Computed values

[PBEsol] cubic VNaKF6 in F-43m, Ta(V) center, 1 of 4 replaced: net spin magnetization integrated over the cell = 4.001 μB, largest single-site spin moment (m_max) = 1.254 μB
[PBEsol] SiGe5N8 in Pm, neutral Ge vacancy (site 4 of 5), 28-atom cell: net spin magnetization integrated over the cell = 4 μB
[HSE06] trigonal V2Mo2SeTe7 in P3m1, Fe(Mo) center (site 1 of 2), dopant: Fe, 16.7%: net spin magnetization integrated over the cell = 8.185 μB, largest single-site spin moment (m_max) = 3.032 μB
[PBE] GeSiO4 in Cmmm, neutral F interstitial, 24-atom cell: net spin magnetization integrated over the cell = 1 μB, largest single-site spin moment (m_max) = 0.406 μB
[r²SCAN] willemite-II Si3N4 in I-43d, Se substituting for N, 1 in 16 (remark: doubtful): net spin magnetization integrated over the cell = 0.134 μB, largest single-site spin moment (m_max) = 0.007 μB
[PBE] rhombohedral ordered Ga0.8Al0.2P in R3m, Sn(Ga) center (site 4 of 4), dopant: Sn, 25% (remark: doubtful): net spin magnetization integrated over the cell = 0.457 μB, largest single-site spin moment (m_max) = 0.080 μB
[LDA] trigonal ordered In0.5Al0.5N in P3m1, Co(Al) center (site 1 of 3), 1 of 9 replaced: net spin magnetization integrated over the cell = 3.988 μB, largest single-site spin moment (m_max) = 2.668 μB
[PBEsol] YAlN2 in P3m1, C substituting for N (site 6 of 6), 5.56% C: net spin magnetization integrated over the cell = 1 μB, largest single-site spin moment (m_max) = 0.292 μB
[PBEsol] monoclinic Cu2Na2TeO6 in C2/m, Ta(Te) center, 1 of 4 replaced: net spin magnetization integrated over the cell = 1 μB, largest single-site spin moment (m_max) = 0.541 μB
[PBEsol] monoclinic zinc tungstate (ZnWO4) in P2/c, N(O) center (3-fold site), dopant: N, 12.5%: net spin magnetization integrated over the cell = 1 μB, largest single-site spin moment (m_max) = 0.534 μB
[PBEsol] NaH6Al3Se2O14 in R-3m, neutral H vacancy, 26-atom cell: net spin magnetization integrated over the cell = 1 μB, largest single-site spin moment (m_max) = 0.591 μB
[HSEsol] boron phosphide (BP), O(P) center in a sheet, 1 of 16 replaced (remark: doubtful): net spin magnetization integrated over the cell = 1 μB
[LDA] trigonal ordered GaSe0.5S0.5 in P3m1, Br(S) center (site 4 of 4), 1 of 12 replaced (remark: doubtful): net spin magnetization integrated over the cell = 0.444 μB, largest single-site spin moment (m_max) = 0.030 μB
[r²SCAN] wurtzite indium arsenide in P63mc, As(In)⁰ center, 36-atom host supercell (remark: doubtful): net spin magnetization integrated over the cell = 0.249 μB, largest single-site spin moment (m_max) = 0.027 μB
[r²SCAN+rVV10] trigonal ordered WS1.5Se0.5 in P3m1, Fe(W) center (next to 6 S), +1% biaxial strain in the (0001) plane, 1/8 doping (remark: doubtful: the moment doesn't fit the electron count, so bands are partly filled on this k-mesh): net spin magnetization integrated over the cell = 2.124 μB, largest single-site spin moment (m_max) = 2.609 μB
[WC] trigonal Cd2MgPAs in P3m1, V(Cd)⁰ center (next to 3 As, 3 Cd and 1 P), 30-atom host supercell (remark: doubtful): net spin magnetization integrated over the cell = 0.017 μB
[r²SCAN] trigonal Mg3S2Se in P3m1, Bi(S) center (site 2 of 2), 1 of 8 replaced: net spin magnetization integrated over the cell = 0.999 μB, largest single-site spin moment (m_max) = 0.353 μB
[revTPSS] rhombohedral HgK4P2 in R-3m, P(Hg)⁰ center, 28-atom host supercell: net spin magnetization integrated over the cell = 1 μB, largest single-site spin moment (m_max) = 0.159 μB
[r²SCAN] monoclinic Cd5S2SeTe2 in Cm, Cl(S) center (site 2 of 2), 1 of 6 replaced (remark: doubtful: the moment doesn't fit the electron count, so bands are partly filled on this k-mesh): net spin magnetization integrated over the cell = 0.559 μB, largest single-site spin moment (m_max) = 0.029 μB
[r²SCAN+D3(BJ)] trigonal ordered GaSe0.25S0.75 in P3m1, As(S) center (site 2 of 3), 1 of 12 replaced (remark: doubtful: the moment doesn't fit the electron count, so bands are partly filled on this k-mesh): net spin magnetization integrated over the cell = 0.889 μB, largest single-site spin moment (m_max) = 0.133 μB
[optB86b-vdW] HfSn3S8 in Cm, neutral S vacancy (site 1 of 8), 24-atom cell (remark: doubtful): net spin magnetization integrated over the cell = 0.225 μB, largest single-site spin moment (m_max) = 0.043 μB
[PBE] orthorhombic zinc metasilicate (ZnSiO3) in Imm2, Al(Zn) center, dopant: Al, 25% (remark: doubtful): net spin magnetization integrated over the cell = 0.468 μB, largest single-site spin moment (m_max) = 0.076 μB
[PBE] stishovite (silica), F(O) center, -3.6% biaxial strain in the (001) plane, 1/16 doping (remark: doubtful): net spin magnetization integrated over the cell = 0.342 μB, largest single-site spin moment (m_max) = 0.029 μB
[HSE06] VNbO4 in P21, neutral Nb vacancy, 36-atom cell: net spin magnetization integrated over the cell = 7 μB, largest single-site spin moment (m_max) = 1.335 μB
[PBEsol+D3] wurtzite InN in P63mc, Si substituting for N, 1 in 18 (remark: doubtful: the moment doesn't fit the electron count, so bands are partly filled on this k-mesh): net spin magnetization integrated over the cell = 0.701 μB, largest single-site spin moment (m_max) = 0.202 μB
[r²SCAN+D3(BJ)-ATM] orthorhombic potassium chloride (KCl) in Immm, O(Cl) center, -1% biaxial strain in the (110) plane, 1/16 doping: net spin magnetization integrated over the cell = 1 μB, largest single-site spin moment (m_max) = 0.948 μB
[PBE] trigonal Al2Sc3YN6 in P3m1, C(N) center (site 5 of 6), dopant: C, 5.56% (remark: doubtful): net spin magnetization integrated over the cell = 0.092 μB, largest single-site spin moment (m_max) = 0.027 μB
[PBE] cubic Ca6N2SbAs in Fm-3m, Ca(i)⁰ center, 30-atom host supercell (remark: doubtful: the moment doesn't fit the electron count, so bands are partly filled on this k-mesh): net spin magnetization integrated over the cell = 0.732 μB, largest single-site spin moment (m_max) = 0.060 μB
[PBE+D3(BJ)] Ga2TeSe in P-6m2, Sb substituting for Te, 1 in 8 (remark: doubtful): net spin magnetization integrated over the cell = 0.299 μB, largest single-site spin moment (m_max) = 0.017 μB
[PBE] PbSb2O6-type CaSb2O6 in P-31m, Ge substituting for Sb, 1 in 16: net spin magnetization integrated over the cell = 1 μB, largest single-site spin moment (m_max) = 0.117 μB
[PBEsol] monoclinic In2Cu3ScO6 in C2/m, H(i)⁰ center, 36-atom host supercell (remark: doubtful: the moment doesn't fit the electron count, so bands are partly filled on this k-mesh): net spin magnetization integrated over the cell = 0.889 μB, largest single-site spin moment (m_max) = 0.161 μB
[PBE] triclinic VNbO5 in P1, neutral vanadium self-interstitial, 28-atom host supercell: net spin magnetization integrated over the cell = 4.999 μB, largest single-site spin moment (m_max) = 1.252 μB